Simulation summary

Within DFT (r2SCAN), BaK3O12W4 (Im-3m, No. 229) is found to have a heat of formation of -2.40 eV per atom.
Within r²SCAN+rVV10, ordered CuGa0.75Al0.25Te2 (P-4m2, No. 115) is found to have a heat of formation of -0.33 eV per atom.
CsSc16Te20 (P-6m2, No. 187) was studied in r²SCAN+rVV10, where its heat of formation equals -1.40 eV per atom.
Within DFT (r2SCAN), Pb2Hf2ZrN3 (I4/mmm) is found to have a heat of formation of -1.21 eV per atom.